DFT results

Calculations on the gas-phase abstraction ScCp2Cl + SiH3 → ScCp2 + SiH3Cl with ωB97X-D3(BJ) yield a net atomic charge of Sc in the first product by Hirshfeld partitioning of 0.34 e, a new Si–Cl bond length in the second product of 2.05 angstrom, a MBO(Si–Cl) for the new bond in the second product of 1.13 and a Si Hirshfeld charge (product 2) of 0.34 e.